formula & space group & theory & incompressibility [GPa] \\
\hline
Mo2Pd10CuAg3 & Amm2, #38 & MACE-MPA-0 (machine-learned potential) & 154 \\
Ta3W2Mo & P2/m & MACE-MPA-0 (machine-learned potential) & 285 \\
BiGaSnTe & R3m, #160 & rVV10 & 26 \\
Hf3Ti4N7 & R-3m, #166 & SevenNet-l3i5 (machine-learned potential) & 268 \\